| formula | space group | system | method | electronic density of states near the Fermi level (within about 0.2 eV) [states/eV per atom] |
|---|---|---|---|---|
| CoPdGeSi (1 0 0) | P21, no. 4 | 4.7 Å slab | DFT-PBEsol | 0.565 |